Simulation summary

With r²SCAN, we obtain for the (10-10) facet of Cr2WO6 (P-31m, no. 162) a surface formation energy of 1.73 J/m2.
Calculations on ordered MgIn0.25Ga1.75Te4 (P1, no. 1) with r²SCAN yield a total magnetic moment per atom of 0.00 μB per atom.
With RPBE, we obtain for the (111) facet of Ru8PdZn7Sb8 (Fm-3m, no. 225) a H adsorption energy (RPBE) of -0.22 eV.
Calculations on the (001) facet of K2Ca2(SO4)3 (P2_12_12_1, no. 19) with r²SCAN yield an ionisation energy of 6.87 eV.
Calculations on La3Bi5Sc7IrO24 (P1, no. 1) with G0W0 with spin-orbit coupling yield a computed band gap of 2.61 eV.
With r²SCAN+rVV10, we obtain for RbSr5Cr8P8 (Cm, no. 8) a shear modulus of 20 GPa and a Young's modulus of 49 GPa.
With r²SCAN, we obtain for the (001) surface of SrZrVGeO (P4/nmm) an E_vac − EF of 3.13 eV.
Calculations on Ra4CuAsS3 (P4/nmm, no. 129) with r²SCAN yield a V/N of 33.3 Å³ per atom.